1. Tl3BiSb2Te6 (C2/m): r²SCAN+rVV10 hole mass 4° off the ab-plane normal 0.19 mₑ, hole mass mh (⊥ to that direction) 0.11 mₑ